First-principles data

LAK on r2SCAN geometries gives an O atom (bonded to 2 Ga and 1 Zn; 2.00 Å from the defect) at interstitial H (charge +1; as a hydroxyl; nearest metals Zn at 2.3 Å, Zn at 2.4 Å, In at 2.5 Å, Ga at 2.7 Å and Ga at 3.4 Å) in amorphous InGaZnO$_4$ with a low mass density of 5.53 g cm⁻³ (remark: such values missed their lab check; a learned potential made the glass) a C_Q (e²qQ/h) of ¹⁷O of 3.60 MHz. TASK gives interstitial H near the interface of h-BN on monolayer MoS2 (3.6 Å into the h-BN from interface 2, bonded to 1 N at charge +1, bonded to 2 B at charge -1) (remark: one site in one model; includes a wider rearrangement of the stack; not converged with the cell's size; the same calculation in HSE06 missed its lab check) a U_eff (q = 0) of -1.74 eV. r2SCAN ΔSCF on r2SCAN+rVV10 geometries predicts that an Al atom (in CH4Al; bonded to H and C, and to 2 O of the surface) of reacted AlMe (turned into CH4Al (with H from the slab, on O)) on (0001)-oriented α-Al$_2$O$_3$ with its surface hydroxylated to 15.3 bridging OH per nm² (at a coverage of 0.73/nm²) (remark: its lab check passed, but had no case like this; its calibration, in a metal, may not carry over; other products may be lower) has an Al 2p3/2 core-electron binding energy (CEBE) from the adsorbate-free substrate's vacuum level on a scale anchored to one measured line of 77.47 eV. r2SCAN+rVV10//rev-vdW-DF2 gives the reaction CHCHCHCHC* → CHCHCHC* + CH* on Al/Rh-terminated RhAl(110) (remark: not checked against measurements) an energy of reaction with all species adsorbed separately of 0.62 eV. PBE0-D3(BJ)//ωB97X-D3(BJ) predicts that gaseous Rh(acac)2 (name: bis(acetylacetonato)rhodium) (remark: not checked against measurements; a ground state's spin is unsure) has a first adiabatic ionization energy of 7.34 eV. RPBE//r2SCAN+rVV10 predicts that the etch step *Ti + *NH2 + HF(g) → *Ti-F + NH3(g) (HF turning NH2 into NH3; once the site has reacted with 1 HF) on TiN(111), with a full layer of NH in the places of the next N (0.93 nm² cell) (remark: not checked against measurements; a better way to the gas may need less) has a desorption energy (E$_{des}$) of the gas-phase product of 0.11 eV. RPBE//r2SCAN+rVV10 gives the reaction H* + H* → H2(g) (recombinative desorption) at the two atoms of the upper terrace's last dimer (Ge-H and Ge-H) on otherwise bare Si(001)-2×1 surface with rebonded SB-type steps (surface cell area 4.73 nm²) (remark: r2SCAN+rVV10 missed its lab check on barriers; the steps were kept buckled, though a level form with spins is lower in some methods) an activation energy of 1.66 eV. r2SCAN+rVV10 predicts that the reaction PH3(g) + H* → PH2* + H2(g) (exchange with a surface group; the two bonds swap partners) at a surface Si atom on H-covered Si(001)-2×1, with one C atom just under the site (2.36 nm² cell) has a bond distance of the new P-Si bond in the product state of 2.26 Å. optB88-vdW//rev-vdW-DF2 gives cyclo-CH$_2$CH$_2$CH$_2$CHCH adsorbed on the Si/Ti-terminated Ti$_5$Si$_3$(0001) surface (remark: the same calculation in rev-vdW-DF2 missed its lab check on binding energies; the program warned about an electronic state) a harmonic free energy of adsorption at 10 Pa and 200 °C of -0.61 eV, a harmonic free energy of adsorption at 10 Pa and 300 °C of -0.33 eV and a harmonic free energy of adsorption at 10 Pa and 400 °C of -0.05 eV. PBEsol on r2SCAN+rVV10 geometries predicts that perovskite CaTiO$_3$ with 3 Ca replaced by La and 3 Ti by Al in a supercell of 8 formula units (one SQS supercell relaxed to zero stress, P1 symmetry, pseudocubic a ≤ b ≤ c) (remark: not checked against measurements) has a mean Born dynamical charge of oxygen in the a direction of -2.79 e, an average Born effective charge of O along the b axis of -2.82 e and a mean Born effective charge Z*$_{cc}$ of O of -2.74 e. binary-encounter-Bethe (BEB) theory on Hartree-Fock orbitals with an ωB97M-V threshold gives gaseous TaF(OH) (name: fluoro(hydroxo)tantalum) (remark: not checked against measurements; Hartree-Fock's electronic state may differ from DFT's; a ground state's spin is unsure) an electron-impact ionization rate constant (Maxwellian EEDF, T$_e$ = 2 eV) of 6.2e-16 m³/s, an electron-impact ionization rate constant (Maxwellian EEDF, T$_e$ = 3 eV) of 3.3e-15 m³/s, an electron-impact ionization rate constant (Maxwellian EEDF, T$_e$ = 5 eV) of 1.5e-14 m³/s and an electron-impact ionization rate constant (Maxwellian EEDF, T$_e$ = 10 eV) of 6.3e-14 m³/s. r2SCAN+rVV10 predicts that wurtzite-structure AlN containing 8.33 at.% calcium and 8.33 at.% titanium relative to total cations ((0001) film, ε$_{xx}$ = ε$_{yy}$ = -1%, single SQS cell (Al$_{40}$Ca$_4$Ti$_4$N$_{48}$)) (remark: not checked against measurements) has a static dielectric constant perpendicular to c at fixed strain of 8.85 and a static dielectric tensor component ε$_{33}$ at fixed strain of 11.09. a collision-limit estimate on CCSD(T)//PBE0-D3(BJ) predicts that the gas-phase reaction AlF(OH)2 → Al(OH)2 + F (remark: not checked against measurements) has an upper-bound log10 k(p→∞) at 200 °C, with k in s⁻¹ of -55.7, an upper-bound log10 k(p→∞) at 300 °C, with k in s⁻¹ of -43.0 and an upper-bound log10 k(p→∞) at 400 °C, with k in s⁻¹ of -34.1. rev-vdW-DF2//r2SCAN+rVV10 predicts that the reaction Hf(NMe2)4 → C8H23HfN4* + H* (by C-H scission; Hf(NMe2)4 = tetrakis(dimethylamido)hafnium) at a full inhibitor layer of pyrrole (bound by pyrrole → C4H4N* + ½ H2; 4.0 per nm²), less one molecule per cell, on bare Cu(111) (1.48 nm² cell) (remark: not checked against measurements) has an E$_{TS}$ − E(separated reactants) of -0.17 eV, an activation energy from the adsorbed state of 0.79 eV and a reaction energy from the separated reactants to the adsorbed products of -0.48 eV. r2SCAN+rVV10 on rescaled r2SCAN geometries gives C bound to the Al vacancy in Co-Al compound CoAl (space group Pm$\bar{3}$m, no. 221) (remark: not checked against measurements; run without spin, though r2SCAN would give the crystal moments) a log₁₀(N$_{vac}$/N$_{host}$) for a trapped C fraction of 0.5 at T = 100 °C of -33.2, a log₁₀(N$_{vac}$/N$_{host}$) for a trapped C fraction of 0.5 at T = 400 °C of -18.8 and a log₁₀(N$_{vac}$/N$_{host}$) for a trapped C fraction of 0.5 at T = 800 °C of -12.1. r2SCAN-D4/SMD//B3LYP-D4 predicts that the reaction of HF with Si(OSiH$_3$)$_3$–OH (model compound for SiO$_2$) that cleaves the Si–O linkage in aqueous solution (microsolvated by 3 extra waters, 1 mol/L etchant, associative route) (remark: this method missed its lab check; the change with temperature is unreliable) has a lg(k/s⁻¹) per bond from Eyring theory at 80 °C and c(etchant) = 1 mol/L of 3.4. transition-state theory on rev-vdW-DF2//r2SCAN+rVV10 gives the reaction SiH4(g) → SiH3* + H* (dissociative adsorption) at the two atoms of one dimer (bare Si and bare Si) on clean Si(001)-2x1 with its in-plane lattice constant changed by −1.5% (surface cell area 2.29 nm²) (remark: r2SCAN+rVV10 missed its lab check on barriers) a decadic logarithm of the rate per available site in 1/s, from the gas phase over the barrier, at 1 Torr and 400 °C of 2.6, a decadic logarithm of the rate per available site in 1/s, from the gas phase over the barrier, at 1 Torr and 600 °C of 2.7, a decadic logarithm of the rate per available site in 1/s, from the gas phase over the barrier, at 1 Torr and 800 °C of 2.8, a decadic logarithm of the rate per available site in 1/s, from the gas phase over the barrier, at 1 Torr and 1000 °C of 2.9, a log10 of the rate constant in s⁻¹ from the adsorbed state at 400 °C of 9.5 and a log10 of the rate constant in s⁻¹ from the adsorbed state at 600 °C of 10.1. PBEsol on HSE06 geometries predicts that fluorine on the oxygen site (F$_\text{O}$) in bixbyite Y$_2$O$_3$ (charge 0, spin 1/2, about C1 symmetry, nucleus: Y with 6 O at 2.24 to 2.37 Å, 3.67 Å from the atom with the most spin) (remark: hardly checked against measurements for such a metal; this charge is never the stable one; the orbital term is left out, and may be large; the isotropic part lacks core polarization) has an A$_{iso}$(⁸⁹Y) of -22.4 MHz and an axial component b of the ⁸⁹Y hyperfine tensor (where A∥ = a + 2b) of -2.49 MHz. rev-vdW-DF2 predicts that cyclo[CCCH$_2$CH$_2$CCCH$_2$CH]_ads → cyclo[CCCH$_2$CHCCCHCH$_2$]_ads + H_ads at the iridium (211) surface (remark: not checked against measurements) has an energy of reaction with all species adsorbed separately of -0.24 eV. LAK gives YNi4B (space group P6/mmm) (remark: not checked against measurements) a total Fermi surface area, summed over both spins of 19.3 Å⁻², an average carrier speed at the Fermi level of 4.33 ×10⁵ m/s and a density of states at the Fermi level of 0.363 states/(eV atom). CCSD(T)//ωB97X-D3(BJ) predicts that the gas-phase dissociative electron attachment e⁻ + VCp → V + Cp⁻ (remark: not checked against measurements; a ground state's spin is unsure) has a thermochemical threshold at 0 K of 1.91 eV. r2SCAN + T-matrix and Boltzmann transport predicts that carbon on the gallium site (C$_\text{Ga}$) in ZB GaAs (+1 charge state, 1 × 10²⁰ defects per cm³, excluding phonon scattering by free carriers) (remark: this method missed its lab check on dopants that give free carriers) has a LTC at 300 K with the defect modelled solely by its mass difference ΔM of 35.3 W/m·K. B2GP-PLYP-D3(BJ)//ωB97X-D3(BJ) predicts that the gas-phase ion-pair formation e⁻ + GaMe3(NHMe2) → GaMe2(NHMe2)⁺ + CH3⁻ + e⁻ (remark: not checked against measurements) has a thermochemical threshold at 0 K of 8.05 eV. ωB97M-V without VV10//ωB97X-D3(BJ) predicts that gaseous GaMe2 (name: dimethylgallium) (remark: not checked against measurements) has a mean static electronic polarizability ⟨α⟩ of 9.98 Å³.